When nickel(II) sulfate (space group P2<sub>1</sub>/m) (at 600 K) is calculated with r²SCAN+U+rVV10, the κ<sub>lat</sub> (a axis) is 4.9 W/m-K, the κ<sub>ph</sub> ∥ b is 3.1 W/m-K and the lattice thermal conductivity κ<sub>l</sub> in the c direction is 1.1 W/m-K.